Simulation summary

clean Ru(0001), reaction Ru(tmm)(CO)3 → Ru(tmm)(CO)2* + CO* (Ru(tmm)(CO)3 = tricarbonyl(trimethylenemethane)ruthenium) at a full inhibitor layer of pivalic acid (bound by tBuCOOH → C5H9O2* + ½ H2; 3.8 per nm²), less one molecule per cell,, 1.57 nm² cell / r2SCAN+rVV10 (remark: the inhibitors move aside, over an unknown barrier) / shorter forming-or-breaking Ru-C distance at the TS 2.29 angstrom / larger reactive Ru-C separation at the transition state 3.56 angstrom / reacting Ru-Ru distance at the TS 2.95 angstrom